Computed values

DFT (r2SCAN) run on rhombohedral BiRbSTe (R3m) (remark: doubtful) finished: hole mass (harmonic mean over directions) = 0.924 m_e
DFT (r2SCAN) run on SbTaO4 (Pnc2) (remark: doubtful) finished: hole mass (harmonic mean over directions) = 7.136 m_e